The 13 O atoms (those within 4 Å of the defect) at an O vacancy holding one H (charge +1; as H on metal; the missing O was bonded to 2 In and 1 Zn; nearest metals Zn at 2.0 Å, In at 2.1 Å, In at 2.5 Å, Zn at 2.8 Å and Zn at 3.2 Å) in amorphous In-Zn-O with In:Zn = 1:5 was studied in r2SCAN (remark: not checked against measurements; a learned potential made the glass; without the cell's charged background, about 0.2 eV higher per unit of positive charge), where its mean initial-state O 1s core-level shift (CLS) in binding energy vs. the same atoms without the defect equals 0.16 eV. The 16 O atoms (those within 4 Å of the defect) at an O vacancy holding one H (charge -1; as H on metal; the missing O was bonded to 1 In and 2 Ga; nearest metals Ga at 1.6 Å, In at 1.7 Å, Ga at 2.2 Å, Ga at 3.3 Å and In at 3.4 Å) in amorphous In-Ga-O with In:Ga = 1:5 was studied in r2SCAN (remark: not checked against measurements; a learned potential made the glass; metals trap two of the electrons, and in HSE06 such forms are almost never as stable as charge +1; includes a lasting rearrangement of the glass; without the cell's charged background, about 0.2 eV higher per unit of positive charge), where its mean initial-state O 1s core-level shift (CLS) in binding energy vs. the same atoms without the defect equals -0.06 eV. Within r2SCAN, the 19 O atoms (those within 4 Å of the defect) at an O vacancy with one H 3.7 Å away (charge -1; as H on metal; the missing O was bonded to 1 Ga and 3 Zn; the metals nearest to the vacant site are Ga at 1.3 Å, Ga at 1.7 Å, Zn at 2.3 Å, Zn at 3.3 Å and Zn at 3.4 Å) in amorphous oxide with a metal composition of In:Ga:Zn = 1:3:6 (remark: not checked against measurements; a learned potential made the glass; metals trap two of the electrons, and in HSE06 such forms are almost never as stable as charge +1; without the cell's charged background, about 0.2 eV higher per unit of positive charge) is found to have a mean initial-state O 1s core-level shift (CLS) in binding energy vs. the same atoms without the defect of -0.04 eV. Within r2SCAN, the 11 O atoms (those within 4 Å of the defect) at interstitial H (charge -1; as H on metal; nearest metals In at 1.8 Å, Zn at 2.0 Å, Ga at 2.7 Å, In at 2.8 Å and Zn at 2.9 Å) in amorphous In-Ga-Zn oxide (In:Ga:Zn = 3:1:2) (remark: not checked against measurements; a learned potential made the glass; usually not the lowest form at this charge; includes a lasting rearrangement of the glass; without the cell's charged background, about 0.2 eV higher per unit of positive charge) is found to have a mean initial-state O 1s core-level shift (CLS) in binding energy vs. the same atoms without the defect of -0.04 eV. Within r2SCAN, the 16 O atoms (those within 4 Å of the defect) at an O vacancy holding two H (charge 0; as two H on metals; the missing O was bonded to 1 In, 1 Ga and 1 Zn; nearest metals Ga at 1.7 Å, Zn at 2.1 Å, In at 2.3 Å, Ga at 3.3 Å and Ga at 3.7 Å) in amorphous oxide with a metal composition of In:Ga:Zn = 1:4:1 (remark: not checked against measurements; a learned potential made the glass) is found to have a mean initial-state O 1s core-level shift (CLS) in binding energy vs. the same atoms without the defect of 0.09 eV.